Calculated properties

According to DD-r²SCAN, Au on Mg's site in MgO [Fm-3m] (net spin 1 μB at charge 0 and 0 μB at charge -1) (remark: such values missed their lab check) has a full width at half maximum of the emission band at 0 K for electron capture at charge 0 of 0.76 eV and a luminescence band width at 0 K for capture of a hole by the defect with charge -1 of 0.69 eV.
At the HSE06 level, substitutional La on the Hf site next to substitutional Zr on the Hf site (LaHf–ZrHf) in baddeleyite-type HfO2 (charge 0, spin 1/2, about C1 symmetry, nucleus: Hf with 7 O at 2.02 to 2.29 Å, 3.89 Å from the atom with the most spin) (remark: the isotropic part lacks core polarization) shows a Hf-177 isotropic HFCC of 3.87 MHz and a ¹⁷⁷Hf anisotropic hyperfine parameter b (A∥ = a + 2b) of 3.20 MHz.
According to r²SCAN, an O atom (bonded to 3 In; 2.85 Å from the defect) at an O vacancy with one H 2.5 Å away (charge -1; as H on metal; the missing O was bonded to 2 In, 1 Ga and 1 Zn; the metals nearest to the vacant site are In at 1.6 Å, Ga at 1.7 Å, Zn at 2.3 Å, In at 2.6 Å and In at 3.5 Å) in amorphous 2:3:1 indium-gallium-zinc oxide (remark: such values missed their lab check; a learned potential made the glass; metals trap two of the electrons, and in HSE06 such forms are almost never as stable as charge +1; the sign means little, as η is near 1) has a ¹⁷O NMR quadrupolar coupling parameter C_Q of -4.50 MHz and an electric field gradient asymmetry parameter of 0.90.
According to r²SCAN on r²SCAN+rVV10 geometries, intact adsorbed Hf(NEt2)4 on amorphous SiO2 with 4.1 F per nm² (coverage 0.69 per nm²) (remark: one small patch, and a learned potential made the glass; the surface is metastable, as it has a lower form) has an adsorbate-induced vacuum level shift relative to the adsorbate-free surface of -1.03 eV.
According to GGA-PBEsol, interstitial Cr in zinc-blende ZnS [F-43m] (in the lowest form on its migration path) (remark: not checked against measurements) has an elastic dipole P at charge +1, Fermi level at the valence band maximum, with Pij = P δij (positive for expansion of the host) of 7.3 eV.
According to r²SCAN, intergranular diffusion of Mn along the Σ5 (310)[001] symmetrical tilt boundary in fcc Cu (remark: this method missed its lab check) has an activation energy for migration of the Mn–vacancy pair on Cu sites along [001] of 1.06 eV, an activation energy for migration of the Mn–vacancy pair on Cu sites along [1-30] of 1.11 eV, a Mn interstitial/interstitialcy migration energy, [001] direction of 1.14 eV and a Mn interstitial/interstitialcy migration energy, [1-30] direction of 1.31 eV.
At the transition-state theory on r²SCAN+rVV10 with PBEsol's prefactor level, one Ta adatom at the A step of Rh(111), the step with a square microfacet (remark: this method missed its lab check on barriers; the adatom is metastable, as it's lower once it enters or rearranges the surface; the slab's magnetism may be an artefact) shows a step-edge diffusion hop rate per path along the lower side of the step at 25 °C of 5.7 s⁻¹, a step-edge diffusion hop rate per path along the lower side of the step at 100 °C of 1200 s⁻¹, a step-edge diffusion hop rate per path along the lower side of the step at 250 °C of 590000 s⁻¹ and a step-edge diffusion hop rate per path along the lower side of the step at 400 °C of 1.8e+07 s⁻¹.
At the r²SCAN level, Mo substituting for Ni at the coincidence interface of NiAl(110) with bcc Ta(110) (one solute atom per 0.70 nm², matched at 2:3 surface cells, rotated by 0°, Ta strained by 0.1% and 0.1%) (remark: not checked against measurements; an idealized interface, with no sites tried inside the Ta; the conductor would break within itself first) shows a segregation energy to the Ta free surface created by fracture, relative to a substitutional solute in bulk NiAl (negative if bound) of 0.44 eV.
According to LAK on r²SCAN geometries, a Ga atom (bonded to 4 O; to 5 O without the defect; 3.68 Å from the defect) at an O vacancy (charge 0; the missing O was bonded to 1 In, 1 Ga and 1 Zn; nearest metals Zn at 1.6 Å, Ga at 1.6 Å, In at 2.2 Å, Ga at 3.2 Å and Ga at 3.7 Å) in amorphous 3:2:1 indium-gallium-zinc oxide (remark: such values missed their lab check; a learned potential made the glass; the sign means little, as η is near 1) has a C_Q (e²qQ/h) of ⁷¹Ga of 23.5 MHz.
At the GGA-PBEsol level, the band of the symmetric Zn-O stretch of O bonded to Al and two Zn (one mode per cell) at the reacting site after the step AlMe2* → AlMe* + Me* (earlier: AlMe3 monomer dissociates at its bond to Me) on bare a-InGaZnO4 (amorphous InGaZnO4) surface (1.2 nm² cell) (remark: such values missed their lab check in r2SCAN+rVV10; one small patch, and a learned potential made the glass; the product may have lower forms; less sure, as it couples to atoms that were held) shows a harmonic frequency ω of 373 cm^-1.
At the PBEsol on r²SCAN+rVV10 geometries level, a free-standing (101) film of 6 cation layers cut from anatase (I41/amd) TiO2 (2×1 cell, bare, doped with 2 In for Ti and 1 O vacancy per 39 Å² cell, dopants in the second cation layer) (remark: the same calculation in r2SCAN+rVV10 missed its lab check) shows an In segregation energy relative to the film centre, negative when favourable of -0.018 eV per In.
According to HSE06, the arsenic vacancy near the interface between Al2O3 and In-terminated InAs(001) (8.2 Å into the InAs from interface 2, the lower cation-terminated (001) face of InAs against Al2O3, at a site bonded to 4 In) (remark: one site in one model; one charge is only metastable; this method missed its lab check) has a (+3/+2) charge transition level above the VBM of InAs of 0.29 eV, a CTL (+3/+2) depth below the InAs CBM of -0.04 eV, a (+3/+2) charge transition level above the VBM of amorphous Al2O3 of 2.08 eV, an energy from the +3/+2 transition level up to the amorphous Al2O3 CBM of 3.35 eV, a (+3/+1) charge transition level above the VBM of InAs of -0.01 eV and a CTL (+3/+1) depth below the InAs CBM of 0.25 eV.
At the DD-PBE0 on HSE06 geometries level, substitutional Hg on the Ti site (HgTi) in antiferrodistortive TiSrO3 (charge -1, spin 1/2, about C1 symmetry, nucleus: Sr with 11 O at 2.54 to 2.91 Å, 3.41 Å from the atom with the most spin, mean of 2 alike) (remark: this charge is never the stable one; some of the distortion may be the host's own) shows a ⁸⁷Sr quadrupole coupling e²Qq/h of -14.3 MHz and a net spin within the atom's Voronoi cell of -0.002 electrons.
According to HSE06, Cd on In's site in bixbyite In2O3 [Ia-3] (on the In site with 6 O neighbours at a mean 2.19 Å, net spin 1 μB at charge 0 and 0 μB at charge -1) has a (0/−1) charge transition level above the VBM of 0.88 eV and a (0/−1) charge transition level below the CBM of 1.73 eV.
According to binary-encounter-Bethe (BEB) theory on Hartree-Fock orbitals with an ωB97M-V threshold, gaseous Fe(CO)4(PF3) (name: tetracarbonyl(trifluorophosphine)iron) (remark: not checked against measurements; its ionization threshold is unsure) has a maximum total EI cross section of 17.3 Å² and an energy of the electron-impact ionisation cross-section maximum of 111 eV.
According to r²SCAN, substitutional W on the Si site (WSi) in zinc-blende SiC (neutral, 2 unpaired electrons) has a nearest-neighbor W–C distance (4 C atoms) of 2.03 Å and a W–C bond-stretching force constant (4 nearest C neighbours) of 13.2 eV/Å².
At the r²SCAN level, an O atom (bonded to 4 Zn; 3.85 Å from the defect) at interstitial H (charge +1; as a hydroxyl; nearest metals Zn at 2.3 Å, Ga at 2.5 Å, Ga at 2.6 Å, Zn at 2.7 Å and Ga at 3.1 Å) in amorphous In-Ga-Zn oxide (In:Ga:Zn = 1:3:6) (remark: such values missed their lab check; a learned potential made the glass) shows a ¹⁷O NMR quadrupolar coupling parameter C_Q of -1.08 MHz and an electric field gradient asymmetry parameter of 0.21.
According to harmonic transition-state theory on optB88-vdW//rev-vdW-DF2, the reaction Ni(CH2CHCH2)(Cp)* → Ni(CH2CHCH2)* + (Cp)* on Si-terminated NiSi2(111) precovered with 5.2 I per nm² (1.15 nm² cell) (remark: the same calculation in rev-vdW-DF2 missed its lab check on clean surfaces' barriers; any barrier to entering the layer is left out; DFT didn't follow the whole path; may be too fast, as any rise to the separated fragments isn't counted) has a log10 γ (reaction probability per gas-phase collision with the surface, no blocking by the layer, 300 °C) of -3.9.
According to GGA-PBEsol, Ta_2/RuAl(110) (clean surface) (lowest flat-lying form) has a min. d(Ta–Ta), intracluster of 3.21 Å, a shortest distance to a surface Ru atom of 2.27 Å, an overall charge state of the cluster from Bader charge analysis of 0.49 e, a Σm_Hirshfeld over the cluster atoms (spin only) of 0.0 Bohr magnetons and an adhesion energy of the cluster to the support, without cluster relaxation energy (positive = attractive) of 13.61 eV.
According to binary-encounter-Bethe (BEB) theory on G0W0 levels//ωB97X-D3(BJ), gaseous CoI(CO) (name: carbonyliodocobalt) (remark: not checked against measurements) has a maximum total EI cross section of 12.1 Å² and an energy of the electron-impact ionisation cross-section maximum of 76 eV.
According to r²SCAN, an O atom (bonded to 4 Zn; 2.01 Å from the defect) at interstitial H (charge +1; as a hydroxyl; nearest metals In at 2.5 Å, Zn at 2.5 Å, Zn at 2.6 Å, Zn at 2.8 Å and Zn at 2.8 Å) in In-Zn-O in the amorphous phase (In:Zn at. ratio 1:5) (remark: such values missed their lab check; a learned potential made the glass; includes a lasting rearrangement of the glass) has a ¹⁷O NMR quadrupolar coupling parameter C_Q of -2.21 MHz and an electric field gradient asymmetry parameter of 0.45.
At the RPBE//rev-vdW-DF2 level, SiHI2 adsorbed on Si-terminated C54-TiSi2(111) precovered with 3.9 (Cp) per nm² (1.82 nm² cell) (remark: the same calculation in rev-vdW-DF2 missed its lab check on clean surfaces; the layer rearranges into a higher form than its reference, and a lower one may exist; an adsorbed state may be short-lived; the layer has a lower arrangement that the search missed; the clean surface's cell may differ in width) shows a ΔE_ads relative to the clean surface (positive = weaker adsorption) of 1.73 eV.
According to DD-r²SCAN, substitutional Rh on the Hf site (RhHf) in ordered Hf0.5Zr0.5O2 [Pc, no. 7] (net spin 1 μB at charge -2 and 0 μB at charge -3, in a metastable form at charge -2) (remark: such values missed their lab check) has a vertical emission energy for radiative electron capture at charge state -2 of 1.00 eV and a Franck-Condon photoionization energy for electron release from charge -3 of 3.40 eV.
According to HSE06, S on N's site next to a vacancy of B in BN [F-43m] (charge +1, spin 1/2, about Cs symmetry, nucleus: N with 3 B at 1.53 to 1.56 Å, 2.86 Å from the atom with the most spin) (remark: may be spin-contaminated) has an atomic p spin population ρp (PAW sphere) of -0.385 electrons.
According to rev-vdW-DF2, the band of the C-H stretch of CH2 bonded to two C (the 3rd highest in wavenumber of 3 such; one mode per cell) at the reacting site after the step Ru(EtCp)2 → C14H17Ru* + H* (Ru(EtCp)2 dissociates at a C-H bond of an ethyl's CH3) on Ir(111) surface with a (2×2) overlayer of O in fcc hollows at 0.25 ML coverage (1.0 nm² cell) (remark: the product may have lower forms) has a mean bond distance of the stretching bonds of 1.120 Å.
At the rev-vdW-DF2 level, the reaction Pt(CH3)2(cod)* + O* → Pt(CH2)(CH3)(cod)* + OH* on Pt(111) (cod: 1,5-cyclooctadiene) (remark: this method puts whole depositions too far uphill; an adsorbate's ring lies on the surface, and has nearly left its metal) shows a ΔE of reaction with adsorbates at infinite separation of -0.13 eV.
At the r²SCAN-D4//ωB97X-D3(BJ) level, the pre-reaction adduct of MoO2Br2 and Si(NH2)(OSiH3)3 on the gas-phase pathway to MoO(OSi(OSiH3)3)(NH2)Br2 (singlet; second reactant: a molecular model of an amino group on oxide; surface modeled: silicon oxynitride) (remark: not checked against measurements) shows a 298 K enthalpy referenced to the isolated reactants of -64.5 kJ/mol.
At the PBEsol on rescaled r²SCAN geometries level, a self-supporting film (orientation (100), thickness 1.8 nm) of HfN [Fm-3m, no. 225] (8 atomic layers, 300 K, current along [001]) (remark: not checked against measurements) shows a ballistic conductance per unit width at E − EF = -0.2 eV of 21.3 G₀/nm, a ballistic conductance per unit width at E − EF = -0.1 eV of 21.1 G₀/nm, a ballistic conductance per unit width at E − EF = +0.1 eV of 21.4 G₀/nm and a ballistic conductance per unit width at E − EF = +0.2 eV of 21.7 G₀/nm.
At the RPBE on r²SCAN geometries level, Os_i diffusion in ZrB2 [P6/mmm, no. 191] (remark: not checked against measurements; may not be converged with the cell's size) shows a transition-state solution energy of Os, highest saddle, vs. elemental bulk Os of 12.23 eV.
According to rev-vdW-DF2, the SiIOCH(CH2N(CH3)2)(CH3)* → SiOCH(CH2N(CH3)2)(CH3)* + I* step on NiSi(010) (Ni/Si termination, axes b < a < c) (remark: not checked against measurements) has a ΔE of reaction with adsorbates at infinite separation of -0.19 eV.
According to r²SCAN+rVV10, the etch step H(g) → H (on the site's neighbour Ge), with the surface's Ge-Ge parted (the first reaction of H• near the Ge-Ge back bond of (*Ge)3GeH) on Ge(111), with one H on each top Ge atom (1.25 nm² cell) has a d(Ge–H) of the new bond in the product of 1.55 Å.
According to r²SCAN, S-doped AlP (F-43m, 6.25% of P sites substituted, 1.5×10²¹ cm⁻³) (periodic array of neutral dopants, at the undoped r2SCAN lattice, no spin-orbit coupling) (remark: the same calculation in HSE06 missed its lab check) has a computed bandgap shift of the undoped host with the same number of added electrons and a uniform compensating background of -0.021 eV, a Drude effective mass of the pure host with as many conduction electrons on a homogeneous positive background of 0.455 m0 and an unscreened plasma energy ħω_p of the undoped host at the same electron density in jellium of 2.15 eV.